crystal  space group  theory  result
LaMgZn2Ge2  P-3m1  DFT-r2SCAN  size of the Mg NMR quadrupolar coupling CQ 1.68 MHz; highest zero-field quadrupole resonance frequency of the Mg nuclei 0.504 MHz; zz component of the Zn electric-field-gradient tensor in its principal axis system 3.29 ×10²¹ V/m²; EFG asymmetry parameter η at the Zn site 0.00; size of the Zn NMR quadrupolar coupling CQ 9.70 MHz; highest zero-field quadrupole resonance frequency of the Zn nuclei 2.91 MHz
Hf3CrTe8  R-3m  r²SCAN+rVV10  size of the Hf NMR quadrupolar coupling CQ 800 MHz; highest zero-field quadrupole resonance frequency of the Hf nuclei 169 MHz
ZnCuCa  C2/m  DFT-r2SCAN  size of the Cu NMR quadrupolar coupling CQ 10.6 MHz; highest zero-field quadrupole resonance frequency of the Cu nuclei 5.52 MHz; zz component of the Zn electric-field-gradient tensor in its principal axis system -1.33 ×10²¹ V/m²; EFG asymmetry parameter η at the Zn site 0.66; size of the Zn NMR quadrupolar coupling CQ 3.93 MHz; highest zero-field quadrupole resonance frequency of the Zn nuclei 1.10 MHz
NbZr2Y3N6  C2/m  DFT-r2SCAN  size of the Nb NMR quadrupolar coupling CQ 11.2 MHz; highest zero-field quadrupole resonance frequency of the Nb nuclei 1.86 MHz
C14H14Cu2I2N4  P-1  r²SCAN+rVV10  size of the I NMR quadrupolar coupling CQ 264 MHz; highest zero-field quadrupole resonance frequency of the I nuclei 78.5 MHz
GaRuCu2  P4/mmm  DFT-r2SCAN  size of the Ru NMR quadrupolar coupling CQ 98.5 MHz; highest zero-field quadrupole resonance frequency of the Ru nuclei 29.6 MHz; zz component of the Ga electric-field-gradient tensor in its principal axis system 6.96 ×10²¹ V/m²; EFG asymmetry parameter η at the Ga site 0.00; size of the Ga NMR quadrupolar coupling CQ 28.8 MHz; highest zero-field quadrupole resonance frequency of the Ga nuclei 14.4 MHz
CsCrP2Se3S4  C2  r²SCAN+rVV10  size of the Cr NMR quadrupolar coupling CQ 0.459 MHz; highest zero-field quadrupole resonance frequency of the Cr nuclei 0.234 MHz; zz component of the P electric-field-gradient tensor in its principal axis system 2.31 ×10²¹ V/m²; EFG asymmetry parameter η at the P site 0.40
Al2Ru  I4/mmm  DFT-r2SCAN  size of the Al NMR quadrupolar coupling CQ 4.28 MHz; highest zero-field quadrupole resonance frequency of the Al nuclei 1.28 MHz
ZnLiRbH4  P21/m  DFT-r2SCAN  size of the Li NMR quadrupolar coupling CQ 0.052 MHz; highest zero-field quadrupole resonance frequency of the Li nuclei 0.030 MHz; zz component of the Zn electric-field-gradient tensor in its principal axis system -3.10 ×10²¹ V/m²; EFG asymmetry parameter η at the Zn site 0.98; size of the Zn NMR quadrupolar coupling CQ 9.15 MHz; highest zero-field quadrupole resonance frequency of the Zn nuclei 2.43 MHz
Cu2Sr  P6/mmm  DFT-r2SCAN  size of the Cu NMR quadrupolar coupling CQ 22.3 MHz; highest zero-field quadrupole resonance frequency of the Cu nuclei 11.2 MHz
Sr2NiPt3Ge4  P-4m2  DFT-r2SCAN  size of the Ni NMR quadrupolar coupling CQ 1.52 MHz; highest zero-field quadrupole resonance frequency of the Ni nuclei 0.759 MHz
Al2Mg15Ba2  R-3m  DFT-r2SCAN  size of the Al NMR quadrupolar coupling CQ 4.43 MHz; highest zero-field quadrupole resonance frequency of the Al nuclei 1.33 MHz
AuPd2La  P4/mmm  DFT-r2SCAN  size of the Pd NMR quadrupolar coupling CQ 165 MHz; highest zero-field quadrupole resonance frequency of the Pd nuclei 48.6 MHz
AlTiSc2N  P4/mmm  DFT-r2SCAN  size of the Ti NMR quadrupolar coupling CQ 61.4 MHz; highest zero-field quadrupole resonance frequency of the Ti nuclei 13.2 MHz; zz component of the Al electric-field-gradient tensor in its principal axis system -0.54 ×10²¹ V/m²; EFG asymmetry parameter η at the Al site 0.00; size of the Al NMR quadrupolar coupling CQ 1.91 MHz; highest zero-field quadrupole resonance frequency of the Al nuclei 0.574 MHz
ScLaTeO6  P-31c  DFT-r2SCAN  size of the O NMR quadrupolar coupling CQ 6.29 MHz; highest zero-field quadrupole resonance frequency of the O nuclei 1.88 MHz
EuClF  P4/nmm  DFT-r2SCAN  size of the Cl NMR quadrupolar coupling CQ 3.22 MHz; highest zero-field quadrupole resonance frequency of the Cl nuclei 1.61 MHz; zz component of the F electric-field-gradient tensor in its principal axis system 0.44 ×10²¹ V/m²; EFG asymmetry parameter η at the F site 0.00
C11H19ClNNbOSi  P-1  r²SCAN+rVV10  size of the O NMR quadrupolar coupling CQ 3.75 MHz; highest zero-field quadrupole resonance frequency of the O nuclei 1.01 MHz; zz component of the Cl electric-field-gradient tensor in its principal axis system 10.2 ×10²¹ V/m²; EFG asymmetry parameter η at the Cl site 0.58; size of the Cl NMR quadrupolar coupling CQ 20.2 MHz; highest zero-field quadrupole resonance frequency of the Cl nuclei 10.7 MHz
ZrIrIn  Pnma  DFT-r2SCAN  size of the In NMR quadrupolar coupling CQ 169 MHz; highest zero-field quadrupole resonance frequency of the In nuclei 26.0 MHz
PdTiBaAs2  I-4m2  DFT-r2SCAN  size of the Ti NMR quadrupolar coupling CQ 19.5 MHz; highest zero-field quadrupole resonance frequency of the Ti nuclei 4.19 MHz; zz component of the As electric-field-gradient tensor in its principal axis system 8.69 ×10²¹ V/m²; EFG asymmetry parameter η at the As site 0.62; size of the As NMR quadrupolar coupling CQ 65.4 MHz; highest zero-field quadrupole resonance frequency of the As nuclei 34.7 MHz
Ga6MgCa2  P-3m1  DFT-r2SCAN  size of the Mg NMR quadrupolar coupling CQ 1.39 MHz; highest zero-field quadrupole resonance frequency of the Mg nuclei 0.416 MHz; zz component of the Ga electric-field-gradient tensor in its principal axis system -4.39 ×10²¹ V/m²; EFG asymmetry parameter η at the Ga site 0.60; size of the Ga NMR quadrupolar coupling CQ 18.1 MHz; highest zero-field quadrupole resonance frequency of the Ga nuclei 9.59 MHz
KCuThSeS2  Cmcm  r²SCAN+rVV10  size of the Cu NMR quadrupolar coupling CQ 6.48 MHz; highest zero-field quadrupole resonance frequency of the Cu nuclei 3.41 MHz; zz component of the Th electric-field-gradient tensor in its principal axis system -18.0 ×10²¹ V/m²; EFG asymmetry parameter η at the Th site 0.77; size of the Th NMR quadrupolar coupling CQ 1355 MHz; highest zero-field quadrupole resonance frequency of the Th nuclei 372 MHz
Zr6CoGe2  P-62m  DFT-r2SCAN  size of the Ge NMR quadrupolar coupling CQ 24.6 MHz; highest zero-field quadrupole resonance frequency of the Ge nuclei 4.11 MHz
Al2InMg  P4mm  DFT-r2SCAN  size of the In NMR quadrupolar coupling CQ 24.4 MHz; highest zero-field quadrupole resonance frequency of the In nuclei 4.07 MHz
CsTaWO6  Imma  DFT-r2SCAN  size of the Ta NMR quadrupolar coupling CQ 1164 MHz; highest zero-field quadrupole resonance frequency of the Ta nuclei 243 MHz; zz component of the W electric-field-gradient tensor in its principal axis system 14.5 ×10²¹ V/m²; EFG asymmetry parameter η at the W site 0.53
Ti3Co2Ga  P4/mmm  DFT-r2SCAN  size of the Ga NMR quadrupolar coupling CQ 13.5 MHz; highest zero-field quadrupole resonance frequency of the Ga nuclei 6.76 MHz
SnCaB  P-6m2  DFT-r2SCAN  size of the B NMR quadrupolar coupling CQ 0.078 MHz; highest zero-field quadrupole resonance frequency of the B nuclei 0.039 MHz; zz component of the Sn electric-field-gradient tensor in its principal axis system -1.22 ×10²¹ V/m²; EFG asymmetry parameter η at the Sn site 0.00
VCrSe4  P-6m2  r²SCAN+rVV10  size of the V NMR quadrupolar coupling CQ 6.86 MHz; highest zero-field quadrupole resonance frequency of the V nuclei 1.47 MHz
V2TiSrO8  P-3m1  DFT-r2SCAN  size of the Ti NMR quadrupolar coupling CQ 12.8 MHz; highest zero-field quadrupole resonance frequency of the Ti nuclei 2.75 MHz; zz component of the V electric-field-gradient tensor in its principal axis system 0.146 ×10²¹ V/m²; EFG asymmetry parameter η at the V site 0.00; size of the V NMR quadrupolar coupling CQ 0.184 MHz; highest zero-field quadrupole resonance frequency of the V nuclei 0.039 MHz
SnMnBiO6  Pc  r²SCAN+U  size of the Mn NMR quadrupolar coupling CQ 55.9 MHz; highest zero-field quadrupole resonance frequency of the Mn nuclei 15.9 MHz; zz component of the Sn electric-field-gradient tensor in its principal axis system 7.75 ×10²¹ V/m²; EFG asymmetry parameter η at the Sn site 0.96
K3La3CeS8  R-3m  r²SCAN+rVV10  size of the La NMR quadrupolar coupling CQ 38.7 MHz; highest zero-field quadrupole resonance frequency of the La nuclei 8.24 MHz; zz component of the Ce electric-field-gradient tensor in its principal axis system 8.28 ×10²¹ V/m²; EFG asymmetry parameter η at the Ce site 0.00
Cu3O2AsF6  C2/m  r²SCAN+U+rVV10  size of the O NMR quadrupolar coupling CQ 4.41 MHz; highest zero-field quadrupole resonance frequency of the O nuclei 1.31 MHz
NiPt(NH3)4(C2O4)2·4H2O  I222  r²SCAN+U+rVV10  size of the Ni NMR quadrupolar coupling CQ 6.23 MHz; highest zero-field quadrupole resonance frequency of the Ni nuclei 3.18 MHz; zz component of the C electric-field-gradient tensor in its principal axis system 3.68 ×10²¹ V/m²; EFG asymmetry parameter η at the C site 0.32